Ag(111) on a P(010) substrate was studied in r2SCAN+rVV10, where its shortest nearest-neighbour distance across the interface equals 2.65 angstrom and its interface dipole (ID) equals -0.0640 eV. MoC(10-10) on a monoclinic Al2O3(100) substrate was studied in r2SCAN+rVV10, where its shortest nearest-neighbour distance across the interface equals 2.08 angstrom and its interface dipole (ID) equals 0.297 eV. B13C2(0001) on a tetragonal BaTiO3(100) substrate was studied in r2SCAN+rVV10, where its shortest nearest-neighbour distance across the interface equals 1.37 angstrom and its interface dipole (ID) equals 1.17 eV. Ta(110) on a Sr4P2O(101) substrate was studied in r2SCAN+rVV10, where its shortest nearest-neighbour distance across the interface equals 2.56 angstrom and its interface dipole (ID) equals 3.84 eV. Ag(100) on a SrSnO3(010) substrate was studied in r2SCAN+rVV10, where its shortest nearest-neighbour distance across the interface equals 2.30 angstrom and its interface dipole (ID) equals -0.0690 eV. Im-3m Nb(110) on Cmcm YBO3(100) was studied in r2SCAN+rVV10, where its shortest nearest-neighbour distance across the interface equals 2.14 angstrom and its interface dipole (ID) equals 2.38 eV. Within r2SCAN+rVV10, PrHg(110) on a CdTe(110) substrate is found to have a shortest nearest-neighbour distance across the interface of 2.86 angstrom and an interface dipole (ID) of -0.960 eV. Within r2SCAN+rVV10, tetragonal MoO2(001) on an InSe(0001) (P-6m2) substrate is found to have a shortest nearest-neighbour distance across the interface of 2.72 angstrom and an interface dipole (ID) of -0.257 eV. P-3m1 PtSe2(0001) on P42/mnm GeO2(110) was studied in r2SCAN+rVV10, where its shortest nearest-neighbour distance across the interface equals 2.93 angstrom and its interface dipole (ID) equals -0.811 eV. Within r2SCAN+rVV10, CoSi(100) on a Sr2ZnN2(001) substrate is found to have a shortest nearest-neighbour distance across the interface of 1.74 angstrom and an interface dipole (ID) of 3.05 eV. Rb3AuO(100) on a ZnO(11-20) substrate was studied in r2SCAN+rVV10, where its shortest nearest-neighbour distance across the interface equals 1.84 angstrom. Cr2O3(0001) on an AlPO4(0001) substrate was studied in r2SCAN+rVV10, where its shortest nearest-neighbour distance across the interface equals 1.71 angstrom and its interface dipole (ID) equals -2.73 eV.